CuLi7F8 (space group Fm-3m, no. 225)
functional: DFT (r2SCAN)
shear modulus: 36 GPa
Young's modulus E: 93 GPa

LaB3O6 (space group R-3c, no. 167)
functional: r2SCAN+rVV10
calculated density: 3.88 g cm⁻³
E_hull (compound itself excluded from the hull): 128 meV per atom
cohesive energy: 6.94 eV per atom
experiment: LaB3O6 (C2/c): density = 4.2 g/cm³ (single crystal, X-ray density, X-ray diffraction)

HfGd3O5N(010) surface (space group Cmc21, no. 36)
functional: DFT (r2SCAN)
surface energy: 1.26 J/m2

Tl3Pt16Mg14 (space group P4/mmm, no. 123)
functional: DFT (r2SCAN)
volume per atom: 16.9 Å^3/atom

Sn4Au4Hf3(20-1) surface (space group Cm, no. 8)
functional: DFT (r2SCAN)
remark: may be polar
surface energy: 1.21 J/m2

CsHf8Nb8Si16Sb9Te7 (space group Cm)
functional: r2SCAN+rVV10
shear modulus: 30 GPa
Young's modulus E: 74 GPa

SrLiSb (space group P63/mmc, no. 194)
functional: DFT (r2SCAN)
bulk modulus B: 35 GPa

Ga4In4Zn5S17 (space group I-4, no. 82)
functional: DD-RSH-CAM with spin-orbit coupling
calculated bandgap energy: 3.42 eV

Sr3SiO5(111) surface (space group P4/ncc, no. 130)
functional: DFT (r2SCAN)
surface energy: 1.11 J/m2

BiAlSnO6 (space group P42nm)
functional: r2SCAN+rVV10
bulk modulus B: 198 GPa

Sn3MgBa3(001) surface (space group Pmmn, no. 59), alt. termination
functional: DFT (r2SCAN)
surface energy: 0.29 J/m2

VSbO4(110) surface (space group C2/c, no. 15)
functional: r2SCAN+rVV10
remark: perhaps lowered by a distortion
surface energy: 0.31 J/m2